T′-lanthanum cuprate (space group I4/mmm, No. 139), substitutional niobium on the lanthanum site, 1 of 10 replaced by r2SCAN -> energy of substitution 0.6 eV
monoclinic Pd2Cu3 (space group C2/m, No. 12), substitutional gold on the palladium site, 1 of 12 replaced by MS-B86bl (remark: doubtful: it includes the strain energy of another functional's geometry) -> energy of substitution 0.0 eV
monoclinic YScHf2P4 (space group P2/m, No. 10), substitutional arsenic on the phosphorus site (next to 3 Hf, 1 Sc and 2 Y), 1 of 16 replaced by PBEsol -> energy of substitution 0.5 eV
tetragonal CaZnIn5 (space group P4/mmm, No. 123), substitutional hafnium on the calcium site, 1 of 4 replaced by r²SCAN+SOC (remark: doubtful: it includes the strain energy of another functional's geometry) -> energy of substitution 1.6 eV